## RuNaO$_{3}$ (space group No. 148)
r2SCAN results
shear elastic modulus: 38 GPa
Young's modulus (Y): 100 GPa

## cubic GaBiO$_{3}$
r2SCAN results
shear elastic modulus: 103 GPa
Young's modulus (Y): 264 GPa

## SrV2O5 (space group C2/c)
r2SCAN+U results
shear elastic modulus: 29 GPa
Young's modulus (Y): 74 GPa

## VOF2 (space group Pmma)
r2SCAN+U+rVV10 results
shear elastic modulus: 75 GPa
Young's modulus (Y): 191 GPa

## Mn$_{2}$NiCuBa$_{2}$N$_{3}$ (space group No. 71)
r2SCAN results
shear elastic modulus: 28 GPa
Young's modulus (Y): 77 GPa

## V4Mo3O19 (space group P21/m)
r2SCAN+rVV10 results
shear elastic modulus: 43 GPa
Young's modulus (Y): 107 GPa

## Mn$_{2}$Ca$_{3}$Si$_{4}$O$_{14}$ (space group No. 15)
r2SCAN+U results
shear elastic modulus: 39 GPa
Young's modulus (Y): 102 GPa

## V$_{2}$HfMg$_{2}$O$_{6}$ (space group No. 62)
r2SCAN+U results
shear elastic modulus: 95 GPa
Young's modulus (Y): 237 GPa

## Cu$_{3}$O$_{4}$ (space group No. 225)
r2SCAN results
shear elastic modulus: 37 GPa
Young's modulus (Y): 102 GPa

## Ru$_{3}$YTe$_{3}$O$_{18}$ (space group No. 155)
r2SCAN results
shear elastic modulus: 38 GPa
Young's modulus (Y): 99 GPa

## RuFe$_{3}$NbHf (space group No. 160)
PBEsol results
shear elastic modulus: 83 GPa
Young's modulus (Y): 221 GPa

## Mo$_{5}$GdO$_{8}$ (space group No. 14)
r2SCAN+U results
shear elastic modulus: 57 GPa
Young's modulus (Y): 146 GPa

## Ti$_{2}$Mn$_{3}$CdO$_{8}$ (space group No. 17)
r2SCAN+U results
shear elastic modulus: 52 GPa
Young's modulus (Y): 141 GPa

## Zn$_{4}$HgSe$_{5}$ (space group No. 5)
r2SCAN+rVV10 results
shear elastic modulus: 25 GPa
Young's modulus (Y): 67 GPa

## Al$_{2}$SrSiO$_{3}$N$_{2}$ (space group No. 19)
r2SCAN results
shear elastic modulus: 69 GPa
Young's modulus (Y): 176 GPa

## ZrOSe (space group No. 62)
r2SCAN+rVV10 results
shear elastic modulus: 59 GPa
Young's modulus (Y): 149 GPa